Formula & Space group & Functional & Result \\
\hline
Al2O3 (aluminium oxide) & No. 6 & r2SCAN meta-GGA & average Bader volume of Al 3.4 Å³; average Bader volume of O 15.5 Å³ \\
Ca3Zn2Ga & No. 123 & r2SCAN meta-GGA & average Bader volume of Ca 15.2 Å³; average Bader volume of Zn 32.9 Å³; average Bader volume of Ga 34.6 Å³ \\
Zr3Ga2 & No. 127 & r2SCAN meta-GGA & average Bader volume of Zr 18.1 Å³; average Bader volume of Ga 22.9 Å³ \\
Al2B12H12 & Fm-3 & r2SCAN meta-GGA & average Bader volume of Al 25.9 Å³; average Bader volume of B 6.6 Å³; average Bader volume of H 10.6 Å³ \\
Cu2VO5 & No. 58 & r2SCAN meta-GGA & average Bader volume of Cu 9.5 Å³; average Bader volume of V 7.6 Å³; average Bader volume of O 14.3 Å³ \\
NaB3O5 (sodium triborate) & No. 33 & r2SCAN meta-GGA & average Bader volume of Na 8.6 Å³; average Bader volume of B 1.4 Å³; average Bader volume of O 14.9 Å³ \\
Ba3Zn3In2 & No. 63 & r2SCAN meta-GGA & average Bader volume of Ba 31.6 Å³; average Bader volume of Zn 29.0 Å³; average Bader volume of In 33.8 Å³ \\
LaCoRhP2 & No. 119 & r2SCAN meta-GGA & average Bader volume of La 21.4 Å³; average Bader volume of Co 11.6 Å³; average Bader volume of Rh 16.4 Å³; average Bader volume of P 18.1 Å³ \\